Simulation summary

* Si2GeS6 [C2, monoclinic]: PBEsol mass per unit volume 2.754 g/cm³, ⟨dNN⟩ 2.151 Å, lattice parameter a 10.24 Å, lattice parameter b 5.571 Å, lattice parameter c 6.789 Å, conventional unit cell angle β 91.19 °
* Sn4Mg3CdO8, freestanding sheet: WC (remark: doubtful: it includes the strain energy of another functional's geometry) ΔE_mix vs. isostructural 2D SnCdO2 and 2D SnMgO2 4.139 meV atom⁻¹
* AuAg [R-3m, rhombohedral], (10-10) surface, thickness t = 5.9 Å: revPBE density of electronic states g(E) within roughly 0.2 eV on either side of the Fermi level 0.378 states/eV per atom
* NaLaNi2O4 [Amm2], (010) surface, 9.1 Å film: PBE (remark: doubtful) net spin moment 0.1 Bohr magnetons per atom